compound	system	method	remark	result
missing oxygen atom in a low-density amorphous InGaZnO4 network of 5.53 g/cm³	Δμ = 0 relative to ½O2, E_F = CBM, sample 7 with 168 atoms	HSE06 hybrid DFT	a learned potential made the glass; not checked against measurements; corrected for the glass's own relaxation	site-minimum formation energy, charge 0 2.36 eV
4H-SiC	N_i, 4H polytype, charge 0, spin 1/2, about Cs symmetry, nucleus: N with 1 C at 1.37 Å and 2 Si at 1.69 to 1.71 Å, part of the defect, 1.37 Å from the atom with the most spin	r²SCAN on HSE06 geometries	in a test radical the isotropic part was over 25% off the all-electron value	isotropic ¹⁴N hfcc 2.47 MHz; ¹⁴N dipolar HFCC A_dip (A∥ = A_iso + 2A_dip) 4.32 MHz
methylated amorphous SiO2 with 2.8 × 10¹⁴ Si-CH3/cm² and 1.4 × 10¹⁴ OH/cm² (SiOCH model)	bis(acetylacetonato)dicarbonylruthenium adsorbed, 1.45 nm² supercell, gas pressure 10 Pa	transition-state theory on rev-vdW-DF2//r²SCAN+rVV10	not checked against measurements; one patch of a glass that a learned potential made; the slab may have a lower form	common logarithm of the fraction of sites occupied by the intact molecule at equilibrium at 250 °C, disregarding reactions -7.4
otherwise hydrogen-saturated 2×1 silicon (001) surface	band of the antisymmetric deformation of SiH3 bonded to Ge (2 modes per cell) at the reacting site after the step SiH3Cl(g) → SiH3* + Cl* (at neighbouring atoms of two dimers in one row (bare Ge and bare Ge)), A_cell = 2.4 nm²	DFT (PBEsol)	not checked against measurements; the product may have lower forms	infrared intensity per cell for polarization perpendicular to the surface 1.9 km/mol
the Σ3 (77-5)/(-1 -1 11)[1-10] asymmetric tilt grain boundary in fcc Au	-	r2SCAN meta-GGA	this method missed its lab check	excess energy of the grain boundary per unit area 0.28 J/m²; V_xs/A 0.25 Å
gas-phase reaction GaMe2(nPr) → GaMe2 + nPr	-	CCSD(T)//PBE0-D3(BJ)	not checked against measurements	bond dissociation enthalpy, ΔH_298 306.0 kJ/mol
polar Pca2₁ orthorhombic Hf0.5Zr0.5O2	film orientation (111), biaxial strain +1%, one Hf16Zr16O64 SQS, switching path: uniform, via Pbcm, oxygen through the cation planes	HSE06 on r²SCAN+rVV10 geometries	-	calculated band gap E_g (at the transition state) 5.62 eV
amorphous In-Zn oxide (In:Zn = 1:5)	Zn atom (bonded to 4 O; 3.57 Å from the defect) at an O vacancy holding one H (charge +1; as H on metal; the missing O was bonded to 3 In; nearest metals In at 2.1 Å, In at 2.2 Å, In at 2.9 Å, In at 3.5 Å and Zn at 3.6 Å)	r2SCAN meta-GGA	such values missed their lab check; a learned potential made the glass	⁶⁷Zn quadrupole coupling C_Q (eQV_zz/h) 15.6 MHz; EFG asymmetry parameter η 0.52
a single Mo adatom on two layers of pseudomorphic Cu on Ru(0001)	-	r²SCAN+rVV10	this method missed its lab check on metal adatoms; a lower site may have been missed; the adatom is metastable, as it's lower once it enters or rearranges the surface; functionals disagree on its spin; the added element's arrangement is assumed	adsorption energy relative to the free atom (negative = bound) -2.438 eV
N on O's site in amorphous In-Ga-Zn oxide (In:Ga:Zn = 4:2:3)	at an O site originally bonded to Ga at 1.83 Å, Zn at 2.03 Å, In at 2.18 Å	HISS	a learned potential made the glass; not checked against measurements, and a related check on crystals missed; a single hole may be bound too weakly; one site in one model	E_c − ε(+/0) 1.15 eV; E_c − ε(0/-) 0.37 eV; ε(+/0) − E_v 1.89 eV; ε(0/-) − E_v 2.67 eV
wurtzite AlN co-doped with Ca (16.7% of cation sites) and Zr (16.7% of cation sites)	(0001) film, -2% epitaxial strain, one Al32Ca8Zr8N48 SQS supercell	r²SCAN+rVV10	-	volume per cation site 23.87 Å³; axial ratio c/a 1.621; mean dimensionless internal parameter, u 0.3810; mean biaxial stress (tension positive) -5.7 GPa
CH3CHCH2(ads) on Rh(211)	-	rev-vdW-DF2	-	shortest adsorbate-to-substrate C–Rh bond distance 2.13 Å; maximum C–H bond distance in the adsorbate 1.13 Å; max. C-C bond length (adsorbate) 1.50 Å